{"formula": "trigonal Mg9CdAu6", "sg": "P-31m, #162", "case": "far pair", "xc": "DFT (r2SCAN)", "shortest Cd–Cd distance [angstrom]": 4.606}
{"formula": "monoclinic V8CdIr7", "sg": "C2/m, #12", "case": "far pair", "xc": "DFT (r2SCAN)", "shortest Cd–Cd distance [angstrom]": 4.596}